## the reaction RhF6* → RhF5* + F* on Rh(111) precovered with 5.0 C2H5 per nm², 1.01 nm² cell
harmonic transition-state theory on RPBE//rev-vdW-DF2 results
remark: may be too fast, as any rise to the separated fragments isn't counted
log10 k_fwd (s⁻¹) at 200 °C: 5.6
log10 k_fwd (s⁻¹) at 300 °C: 7.0
log10 k_fwd (s⁻¹) at 400 °C: 8.0

## single W atom adsorbed on a pseudomorphic Pt bilayer on Ir(111)
transition-state theory on PBEsol with r2SCAN+rVV10's prefactor results
remark: not checked against measurements; the added element's arrangement is assumed; the prefactor is assumed, and may be tenfold off
single-path rate of place exchange between adatom and surface atom at 25 °C: 1.3e-05 s⁻¹
single-path rate of place exchange between adatom and surface atom at 100 °C: 0.042 s⁻¹
single-path rate of place exchange between adatom and surface atom at 250 °C: 430 s⁻¹
single-path rate of place exchange between adatom and surface atom at 400 °C: 73000 s⁻¹